amorphous Ga-Zn oxide (Ga:Zn = 5:1), O atom (bonded to 2 Ga and 1 Zn; 3.09 Å from the defect) at an O vacancy holding one H (charge +1; as H on metal; the missing O was bonded to 3 Ga; nearest metals Ga at 2.0 Å, Ga at 2.4 Å, Ga at 2.5 Å, Ga at 3.1 Å and Zn at 3.5 Å) / r2SCAN (remark: not checked against measurements; a learned potential made the glass; without the cell's charged background, about 0.2 eV higher per unit of positive charge; with the core hole its sign may differ) / initial-state contribution to the O 1s binding energy shift from the average over O atoms in the defect-free film -0.10 eV / O 1s binding energy shift without final-state effects, relative to the same atom in the absence of the defect 0.10 eV